Computed values

NiCoAs [P-62m], (10-10) facet, 15.6 Å slab | DFT-r2SCAN | density of states within about 0.2 eV of the Fermi level 0.771 states/eV per atom
MoW₂ [I4/mmm], (101) facet, 11.9 Å slab | DFT (LDA) | density of states within about 0.2 eV of the Fermi level 0.785 states/eV per atom
AuI [C2/m], point defect V_{Au}× (site 2 of 2), I-rich limit, 32-atom supercell | rVV10 | formation energy -0.44 eV
Ta3Mo2Fe [P4/mmm] | DFT-r2SCAN (remark: without LO-TO splitting) | highest zone-center phonon 257 cm⁻¹
NbTaY₂Si₂ [P-4m2], point defect Hᵢ×, 24-atom cell, chemical potentials of the pure elements | DFT-r2SCAN | formation energy -1.05 eV
AlNi₄ [Imma], (001) facet, 11.9 Å slab | DFT-HSE06 | magnetic moment 0.47 μB per atom
IrRuW₂ [C2/m] | PBEsol+DMFT | largest lasting moment of a d shell in the paramagnet 0.104 μB | largest instantaneous moment of a d shell 1.524 μB | mass enhancement of the quasiparticles 1.040
SnSiGe₂ [P1], point defect V_{Ge}× (site 3 of 8), 32-atom cell, chemical potentials of the pure elements | mBEEF (remark: doubtful: it includes the strain energy of another functional's geometry) | formation energy 2.31 eV
Ga₄Zn₂ZrHf [I4/mmm] | PET-OMat-S (machine-learned potential) | shear modulus (Hill average) 54.17 GPa | Young's modulus (Hill average) 137.5 GPa | highest zone-centre vibration of the computed cell 245.4 cm⁻¹ | energy of mixing from ZrZnGa2 and HfZnGa2 in the P4/mmm structure 0.479 meV/atom | Poisson's ratio (Hill average) 0.269 | longitudinal speed of sound in a polycrystal 4.523 km/s
ZnPtRhSc [F-43m], (110) facet, 6.6 Å slab | DFT-r2SCAN | density of states within about 0.2 eV of the Fermi level 0.349 states/eV per atom
FeLa₃C₃ [Cmcm], (100) facet, 8.6 Å slab | DFT-PBEsol | surface energy 1.44 J/m²
Fe₂SSe [P4mm], point defect V_{Se}×, 32-atom host supercell | rVV10 (remark: doubtful) | density of states within about 0.4 eV of the Fermi level 0.807 states/eV per atom | spin polarisation near the Fermi level -6.35 % | net spin moment of the cell 4.12 μB | largest spin moment on one atom 1.925 μB